{"formula": "trigonal Te", "case": "substitutional boron dopant", "xc": "HSE06", "remark": "this charge state isn't settled", "B–Te nearest-neighbour bond length for charge -1 [Å]": 2.11, "magnitude of the B displacement from its lattice site for defect charge -1 [Å]": 1.13, "B–Te nearest-neighbour bond length for charge -3 [Å]": 2.25, "magnitude of the B displacement from its lattice site for defect charge -3 [Å]": 1.11}